First-principles data

1. SrNiGe2Si [I4mm]: r²SCAN silicon electric field gradient (Vzz) -3.11 ×10²¹ V/m², EFG asymmetry parameter η at the Si site 0.00